Calculations on LaScSi₂O₇ (#5) with MACE-MPA-0 (machine-learned potential) yield an E_form of -3.3 eV/atom.
With PET-OMat-S (machine-learned potential), we obtain for PtRu₂Pd₃Si₃ (#38) an E_form of -0.5 eV/atom.
Calculations on BiFe₂LaO₆ (#155) with DFT-PBEsol yield an E_form of -1.9 eV/atom.
With PBE+D3(BJ), we obtain for W3MoS5Se3 (Cm) an E_form of -0.8 eV/atom.
With SCAN, we obtain for Si₃Se₂O₄ (#5) (remark: doubtful: it includes the strain energy of another functional's geometry) an E_form of -2.1 eV/atom.
With rSCAN, we obtain for CdSnS₂ (#99) (remark: doubtful: it includes the strain energy of another functional's geometry) an E_form of -0.3 eV/atom.
Calculations on ZrTiMo2Si8 (Pm) with DFT-r2SCAN yield an E_form of -0.3 eV/atom.
Calculations on Co₂RuIr (#123) with DFT-PBE yield an E_form of 0.1 eV/atom.
With DFT-PBEsol, we obtain for BiNbLi₂O₆ (#146) (ordered R3 structure with 23% unlike-atom pairs) an E_form of -1.8 eV/atom.
Calculations on TiWTa₂Si₄ (#25) with TPSS (remark: doubtful: it includes the strain energy of another functional's geometry) yield an E_form of -0.3 eV/atom.
Calculations on TiZr₃O₆Se₂ (#6) with rSCAN (remark: doubtful: it includes the strain energy of another functional's geometry) yield an E_form of -3.0 eV/atom.
Calculations on ZrHfPb₂O₆ (#123) with LAK (remark: doubtful: it includes the strain energy of another functional's geometry) yield an E_form of -2.8 eV/atom.
Calculations on PtCoTi₂Si₂ (#11) with SevenNet-0 (machine-learned potential) yield an E_form of -1.0 eV/atom.
With PET-OMat-S (machine-learned potential), we obtain for L12 Ni3Fe (Pm-3m) an E_form of -0.1 eV/atom.
With DFT-PBE, we obtain for AuGaH₂O₄ (#6) an E_form of -0.8 eV/atom.
With DFT-PBEsol, we obtain for Hf₂SiGeO₈ (#10) an E_form of -2.9 eV/atom.
With PBEsol+D3(BJ), we obtain for ordered CaCl₁.₅Br₀.₅ (#187) an E_form of -2.4 eV/atom.
With optB86b-vdW, we obtain for ordered ZnS₀.₄Se₀.₆ (#119) an E_form of -0.8 eV/atom.
With DFT (LDA), we obtain for In2GaAs3 (Imm2) (remark: doubtful: it includes the strain energy of another functional's geometry) an E_form of -0.2 eV/atom.
With DFT-PBE, we obtain for AlAsS₄ (#65) an E_form of -0.2 eV/atom.
With optB88-vdW, we obtain for Zr2SSe3 (P-3m1) (P-3m1 order with 12% unlike pairs) (remark: doubtful: it includes the strain energy of another functional's geometry) an E_form of -1.5 eV/atom.
With DFT (LDA), we obtain for CoCuS₂ (#187) (remark: doubtful: it includes the strain energy of another functional's geometry) an E_form of -0.2 eV/atom.
Calculations on SnSi₃C₂Ge₂ (#156) with DFT-r2SCAN (remark: doubtful: it includes the strain energy of another functional's geometry) yield an E_form of 0.2 eV/atom.
Calculations on Mo₂Hf₂S₃Te₅ (#6) with DFT (LDA) (remark: doubtful: it includes the strain energy of another functional's geometry) yield an E_form of -0.7 eV/atom.
Calculations on NbCo2Cu (P3m1) with DFT-PBE (remark: doubtful: it includes the strain energy of another functional's geometry) yield an E_form of 0.2 eV/atom.
Calculations on Li2AuPtCd4 (R3m) with DFT-PBE yield an E_form of -0.3 eV/atom.
With DFT-PBE, we obtain for InAuB2C2 (P-3m1) (remark: doubtful: it includes the strain energy of another functional's geometry) an E_form of 0.4 eV/atom.
Calculations on ScGa₂B₃N₆ (#156) with WC (remark: doubtful: it includes the strain energy of another functional's geometry) yield an E_form of -0.6 eV/atom.
With DFT-PBE, we obtain for AlMn₃C (#221) an E_form of -0.2 eV/atom.
With DFT-PBE, we obtain for ordered Sr₀.₂₅Ca₀.₇₅O (#12) an E_form of -2.9 eV/atom.
With PBE+D3(BJ), we obtain for TaSTe (P-6m2) an E_form of -0.7 eV/atom.
With DFT (LDA), we obtain for ordered InSe₀.₇₅S₀.₂₅ (#156) (remark: doubtful: it includes the strain energy of another functional's geometry) an E_form of -0.5 eV/atom.